DFT results

r²SCAN run on LaLuTaNbO8 [P2, no. 3] finished: shortest bond length from Nb to its first coordination sphere = 1.862 Å, maximum distance from Nb to its first-shell neighbors = 1.964 Å
PBEsol run on TaNb3S8 [P2/m, no. 10] finished: shortest bond length from Nb to its first coordination sphere = 2.419 Å, maximum distance from Nb to its first-shell neighbors = 2.507 Å
PBE run on Nb2AsP [Cm] finished: shortest bond length from Nb to its first coordination sphere = 2.532 Å, maximum distance from Nb to its first-shell neighbors = 2.646 Å
r²SCAN run on TaNb3VN5 [Cm, no. 8] finished: shortest bond length from Nb to its first coordination sphere = 2.131 Å, maximum distance from Nb to its first-shell neighbors = 2.250 Å